DFT results

Ti2AlN in P63/mmc, Mg migration by the vacancy mechanism, on Al's site, paired with a vacancy of Al | PBEsol on r2SCAN geometries (remark: the same calculation in r2SCAN missed its lab check) | activation energy of diffusion at a fixed vacancy concentration: 0.82 eV
Nb substituting for one Ir atom at a depth of 0.8 Å in Si-terminated IrSi(011), axes b < a < c | RPBE on rescaled rev-vdW-DF2 geometries (remark: the same calculation in rev-vdW-DF2 missed its lab check on pure metals) | substitution energy (Nb taken from solid Nb, Ir returned to solid Ir): 0.97 eV | segregation energy (from the like site 3.5 Å deep, negative if this site is favored): 0.25 eV
polar orthorhombic (Pca21) HfO2 with Ag on 6.25% of the cation sites and compensating vacancies on 4.69% of the O sites, stress-free, one quasi-random Hf30Ag2O61 cell, single domain, axis 1 the long one and 3 along the polarization as counted from fluorite | DFT-HSE06 (remark: not checked against measurements) | elastic constant C11: 291 GPa | elastic constant C22: 372 GPa | elastic constant C33: 390 GPa | elastic constant C23: 129 GPa | elastic constant C13: 108 GPa | elastic constant C12: 136 GPa
α-cristobalite SiO2(101) with 4.9 single silanols per nm², surface O atom (bonded to H and Si, and to W of the adsorbate; donating an H bond to O; 0.2 Å below the adsorbate-free surface's top heavy atom) beside intact adsorbed WO2Cl2, coverage 0.61 per nm² | r2SCAN on r2SCAN+rVV10 geometries | Bader charge of O (ground state): -1.50 e | Bader charge of O (with the core hole, counting its charge): -0.92 e
the reaction cyclo[CH2CH2CH2CH2CH2]* → cyclo[CH2CH2CH2CH2CH]* + H* on Pt(111) | harmonic transition-state theory on optB88-vdW//rev-vdW-DF2 (remark: the same calculation in rev-vdW-DF2 missed its lab check on barriers) | log10 of the forward rate constant in s⁻¹ (200 °C): 5.7 | log10 of the forward rate constant in s⁻¹ (300 °C): 7.0 | log10 of the forward rate constant in s⁻¹ (400 °C): 7.9 | log10 of the backward rate constant in s⁻¹ (300 °C, per site at unit coverages): 6.1 | log10 of the reaction probability per collision from the gas (300 °C): -2.7
diamond-cubic Ge in Fd-3m, no. 227, Mn on a lattice site, at the measured lattice, charge -1, spin 2, about Cs symmetry, nucleus: Ge with 3 Ge at 2.43 to 2.45 Å and 1 Mn at 2.50 Å, 2.5 Å from the atom with the most spin | DFT-HSE06 (remark: the isotropic part lacks core polarization) | principal ⁷³Ge hyperfine value (smallest in size): 10.0 MHz | principal ⁷³Ge hyperfine value (middle in size): 10.1 MHz | principal ⁷³Ge hyperfine value (largest in size): 19.0 MHz
amorphous GaZnO_x (Ga/Zn = 1/1), O atom (of a hydroxyl; neighbours Ga at 1.86 Å (which has 4 O), Zn at 1.95 Å (4 O); H at 0.973 Å; 0.97 Å from the defect) at interstitial H (charge +1; as a hydroxyl; nearest metals Ga at 2.4 Å, Zn at 2.6 Å, Zn at 2.9 Å, Ga at 3.2 Å and Zn at 3.2 Å), 1 eV broadening, energy scale calibrated to ZnO's measured peak | LAK with a full core hole on r2SCAN geometries (remark: such values missed their lab check; a learned potential made the glass; includes a lasting rearrangement of the glass) | onset of the O K-edge absorption (where the cross-section reaches 0.25 Mb): 534.35 eV | centroid of the O K-edge absorption (over 528 to 548 eV): 539.47 eV | peak energy of the O K-edge absorption (1st of 2 peaks): 537.1 eV | peak energy of the O K-edge absorption (2nd of 2 peaks): 546.1 eV
O vacancy with extra F near the In-terminated InAs(001)/Al2O3 interface, 0.4 Å into the amorphous Al2O3 from interface 1, the upper cation-terminated (001) face of InAs against Al2O3 | DFT-r2SCAN (remark: one site in one model; includes a wider rearrangement of the stack; a lower structure may be missing; not checked against measurements) | passivation reaction energy (negative if exothermic) exchanging atoms with F2 molecules (Fermi level at mid-gap of InAs): -4.98 eV | passivation reaction energy (negative if exothermic) from HF, releasing 1/2 H2 (Fermi level at mid-gap of InAs): -2.16 eV
amorphous In-Ga-Zn oxide (In:Ga:Zn = 3:1:1), O atom (bonded to 3 In at 2.10 to 2.15 Å), defect-free, quenched sample 8 | DFT-r2SCAN (remark: such values missed their lab check; a learned potential made the glass) | quadrupole coupling C_Q of ¹⁷O: 3.23 MHz | field-gradient asymmetry η: 0.45
surface reaction HCO(a) → CH(a) + O(a) on the Si termination of Mo3Si(110) in the presence of 17.7 preadsorbed Si atoms per nm², 1.35 nm² cell | r2SCAN+rVV10//rev-vdW-DF2 (remark: not checked against measurements; the surface itself rearranges; an adsorbed state may be short-lived; the search may have missed a lower arrangement of the layer) | reaction energy (each species adsorbed separately): -2.06 eV
bare RuO2(110), etch step CCl4(g) → CCl3 (on 1 Ru) + Cl (on 1 Ru), where the CCl3 is held only through its Cl, with no bond from its C to the surface (CCl4 breaking its C-Cl bond), 1.18 nm² cell | r2SCAN+rVV10 (remark: not checked against measurements; a far lower form of the product probably exists; r2SCAN+rVV10's magnetism here may be an artefact) | reverse barrier: 0.04 eV
monoclinic HfO2, Hf-site Zr neighboring Hf-site Y, charge 0, spin 1/2, about C1 symmetry, nucleus: Zr with 7 O at 1.99 to 2.26 Å, part of the defect, 3.72 Å from the atom with the most spin | DFT-HSE06 | net spin on the atom (in its Voronoi cell): -0.001 electrons | net d spin on the atom (in its PAW sphere): -0.001 electrons
α-Al2O3, Al-site vanadium, net spin 2 μB at charge 0 and 3 μB at charge -1 | DFT-r2SCAN (remark: such barriers missed their lab check, and real ones can be far lower) | classical capture barrier from the configuration-coordinate curves (electron capture at charge 0): 0.63 eV | Marcus capture barrier (electron capture at charge 0): 0.63 eV | classical capture barrier from the configuration-coordinate curves (hole capture at charge -1): 2.49 eV | Marcus capture barrier (hole capture at charge -1): 2.33 eV
the reaction CH2C(C)CH2* → CH2CC* + CH2* on Al-terminated NiAl(100) | rev-vdW-DF2 (remark: this method missed its lab check) | activation barrier from the adsorbed reactant: 1.85 eV
W at the coincidence interface of Rh(111) with N-terminated WC-type TaN(0001), substituting on the most open Rh site, one solute atom per 1.00 nm², matched at 16:13 surface cells, rotated by 13.9°, TaN strained by 1.5% and 1.5% | DFT-r2SCAN (remark: not checked against measurements; an idealized interface, with no sites tried inside the TaN) | segregation energy from a substitutional site in bulk Rh (negative if bound): -0.15 eV
7-cation-layer free-standing (0001) slab of hexagonal wurtzite AlN (P63mc), 2×2 cell, with 3 × (OH⁻ added on the positive face and H⁺ added on the negative face), doped with 1 Lu for Al per 33 Å² cell, dopants in the outermost cation layer at the polarization's positive face | PBEsol on r2SCAN+rVV10 geometries (remark: not checked against measurements; includes a lasting rearrangement of the host; sensitive to the arrangement of H) | change on doping in the vacuum-level step (polarization's positive face minus polarization's negative face): -0.20 eV
(110) face of bare tantalum, ordered monolayer of the alcohol C12H26O (R-OH → RO* + ½ H2, R = dodecyl), 5.21 molecules per nm², 2 per cell | optB88-vdW on rev-vdW-DF2 geometries (remark: this kind of calculation missed its lab check; such changes were mostly too negative; noisy by about 0.05 eV) | change in work function on coating: -2.51 eV
self-trapped holes (a peroxide at charge +2) in amorphous InGaZnO4 of low density (5.53 g/cm³), on atoms within a few Å of an O site at the top of the valence band, originally bonded to Ga at 1.95 Å, Zn at 1.97 Å, Zn at 2.04 Å, Zn at 2.08 Å, Fermi level at the conduction band minimum, against the perfect film | DFT-HSE06 (remark: a learned potential made the glass; not checked against measurements, and a related check on crystals missed; a single hole may be bound too weakly; one site in one model; includes a lasting rearrangement of the glass; a lower form of another sort isn't counted) | formation energy (charge +1): 2.13 eV
Ni(CH2CHCH2)2 on Ni/Si-terminated NiSi(111) with 5.2 preadsorbed I atoms/nm², 1.16 nm² cell | r2SCAN+rVV10//rev-vdW-DF2 (remark: the same calculation in rev-vdW-DF2 missed its lab check on clean surfaces; the layer rearranges into a higher form than its reference, and a lower one may exist) | adsorption energy (negative if bound): -1.13 eV | change in adsorption energy from the clean surface (positive if weaker): 2.43 eV
Ir(CH2CHCH2)(CO)3(a) → Ir(CO)3(a) + CH2CHCH2(a) on hydrogen-precovered iridium (211) at 5.5 H nm⁻², 1.82 nm² cell | harmonic transition-state theory on rev-vdW-DF2 (remark: this method missed its lab check on clean surfaces' barriers; the barrier may be far too high, as the path may not begin at the reactant's lowest pose; may be too fast, as any rise to the separated fragments isn't counted) | log10 of the reaction probability per collision from the gas (300 °C, if the layer doesn't block it): 0.0
bare Au(111), ordered monolayer of the phosphonic acid C7H9O3P (R-PO(OH)2 → RPO3H* + ½ H2, R = benzyl) | BEEF-vdW on rev-vdW-DF2 geometries (remark: not checked against measurements; without the herringbone reconstruction; a small difference, which magnifies errors) | reaction energy per added molecule (on going from 3.43 to 3.92 per nm², negative if favourable): 0.7 eV | reaction energy per added molecule (on going from 3.92 to 4.58 per nm², negative if favourable): -0.4 eV
O vacancy with 2 added H atoms near the monoclinic HfO2(001)/amorphous SiO2 interface, 0.2 Å into the monoclinic HfO2 from interface 1 | DFT-r2SCAN (remark: one site in one model; a metastable level in HSE06; the same calculation in HSE06 missed its lab check) | transition level above valence band of monoclinic HfO2 (0/-1): 4.45 eV | transition level above valence band of monoclinic HfO2 (-1/-2): 4.12 eV
aqueous-phase scission of the scandium–nitrogen bond in ScCl2(H2O)-NHSc(OH)2(H2O) (a molecular model for ScN) by the HF2⁻ ion, 3 further explicit waters, etchant at 1 mol/L, a path on which the metal first binds the new group | r2SCAN-D4/SMD//B3LYP-D4 (remark: this method missed its lab check; the change with temperature is unreliable; rough, as its top isn't a saddle; the metal has fewer neighbors than in many solids, so may react far more easily than its film; the metal may hold too few waters; ωB97M-V's barriers on metals are below measured ones; forms with a further bridge, which can be much lower, were left out) | log10 of the Eyring rate per bond in s⁻¹ (80 °C, 1 mol/L of etchant): 5.3
baddeleyite (O2Zr), interstitial F neighboring O-site F, charge -1, spin 1/2, on the O site with 3 Zr at a mean 2.09 Å, about C1 symmetry, nucleus: Zr with 7 O at 2.07 to 2.32 Å, 3.37 Å from the atom with the most spin | PBEsol on HSE06 geometries (remark: not checked against measurements) | quadrupole coupling eQVzz/h of ⁹¹Zr: -17.3 MHz
(2×1) Si0.5Ge0.5(100) with one chlorine atom chemisorbed on each atom of the surface dimers, etch step H(g) → H (on the site's neighbour Si), with the surface's Ge-Si parted (the first reaction of H• near the Ge-Si back bond of (*Si)2(*SiCl)GeCl), near the site: one Si that starts bonded to Si at 2.34, Ge at 2.39, Ge at 2.40 and Ge at 2.40 Å, 1.22 nm² cell | RPBE//r2SCAN+rVV10 (remark: not checked against measurements; one random arrangement of the alloy) | adsorption energy before reaction (negative if bound): 0.06 eV | reaction energy (from the separated reactants to the product): -1.06 eV
solid Rh(C12H21Si)(C5H11Si)2 (C12H21Si has SMILES Cc1c(C)c([Si](C)(C)C)[c-](C)c1C, C5H11Si has SMILES [CH-]=C[Si](C)(C)C), molecular crystal, space group P212121, 4 formula units per primitive cell | r2SCAN+rVV10//rev-vdW-DF2 (remark: the same calculation in rev-vdW-DF2 missed its lab check on differences between like compounds) | static sublimation energy (no vibrations): 137.3 kJ/mol | sublimation enthalpy at 298 K (estimated as the static energy minus 2RT): 132.3 kJ/mol
F on O's site in amorphous In-Ga-Zn oxide (In:Ga:Zn = 1:4:1), at an O site originally bonded to Ga at 1.82 Å, Ga at 1.83 Å, Zn at 2.02 Å | DD-PBE0 (remark: a learned potential made the glass; not checked against measurements; one site in one model; one of its charges may have a lower form; the ion has left its site, so it's more like an interstitial near a neutral vacancy; it settled at another place or with other bonds; includes a lasting rearrangement of the glass) | transition level below conduction band (+1/-1): -0.05 eV
V_O near the SiO2/relaxed Si0.75Ge0.25(001) interface, 3.1 Å into the amorphous SiO2 from interface 1, at a site bonded to 2 Si | TASK (remark: one site in one model; shallow levels aren't counted) | stable charge across the gap of Si0.75Ge0.25: 0.00 e
V_O close to an interface of Si(001)/SiO2/Al-doped HfO2, 0.5 Å into the amorphous SiO2 from interface 2, the first interface of SiO2 with HfO2 | DFT-r2SCAN (remark: one site in one model; one charge is only metastable; includes a wider rearrangement of the stack; the same calculation in HSE06 missed its lab check) | transition level above valence band of Si (+1/0): -2.20 eV
anatase TiO2(001) with a terminal hydroxyl coverage of 4.7 OH/nm², reaction O-H* + AlMe2(OiPr) → O-AlMe(OiPr)* + CH4 (first ligand exchange), 1.28 nm² cell | r2SCAN+rVV10 (remark: this method missed its lab check on barriers; a barrierless path may exist) | activation barrier (from the adsorbed state): 0.73 eV | transition-state energy (relative to the separated reactants): -1.61 eV | reverse barrier (from the adsorbed products): 1.63 eV
gas-phase ligand exchange Mo((CH3)3CN)2Cl2 + Si2H6 → MoH((CH3)3CN)2Cl + SiH3SiH2Cl | ωB97X-D3(BJ) | activation entropy at 298 K and 1 bar (from separated reactants, singlet path): -179.4 J/(mol K) | zero-point contribution to the activation enthalpy (from separated reactants, singlet path): 6.2 kJ/mol
amorphous InGaZnO_x (In/Ga/Zn molar ratio 2/3/1), O atom (neighbours Ga at 1.83 Å (which has 4 O), Ga at 1.92 Å (4 O), In at 2.36 Å (6 O), Zn at 2.42 Å (5 O)), defect-free, quenched sample 7 | LAK ΔSCF on r2SCAN geometries (remark: not checked against measurements; a learned potential made the glass) | core-level O 1s binding-energy shift (relative to its element's mean in the defect-free film): 0.42 eV